{"formula": "amorphous GaZnO_x (Ga/Zn = 1/5)", "case": "Zn atom (with a share of the trapped electrons; neighbours O at 1.92, 1.97 and 2.11 Å; nearest metal Zn at 2.38 Å; 1.75 Å from the defect) at an O vacancy (charge 0; the missing O was bonded to 4 Zn; nearest metals Zn at 1.6 Å, Zn at 1.7 Å, Zn at 1.9 Å, Zn at 2.4 Å and Zn at 3.1 Å)", "xc": "DFT (r2SCAN)", "remark": "not checked against measurements; a learned potential made the glass; with the core hole its sign may differ", "initial-state Zn 1s binding-energy shift (relative to its element's mean in the defect-free film) [eV]": 0.23, "initial-state Zn 1s binding-energy shift (relative to the same atom without the defect) [eV]": 0.44}
{"formula": "amorphous Ga-Zn oxide (Ga:Zn = 2:1)", "case": "Zn atom (bonded to 4 O; 3.42 Å from the defect) at an O vacancy (charge 0; the missing O was bonded to 3 Ga; nearest metals Ga at 1.4 Å, Ga at 1.6 Å, Ga at 2.0 Å, Zn at 3.4 Å and Ga at 3.5 Å)", "xc": "DFT (r2SCAN)", "remark": "not checked against measurements; a learned potential made the glass; with the core hole its sign may differ", "initial-state Zn 1s binding-energy shift (relative to its element's mean in the defect-free film) [eV]": 0.03, "initial-state Zn 1s binding-energy shift (relative to the same atom without the defect) [eV]": -0.14}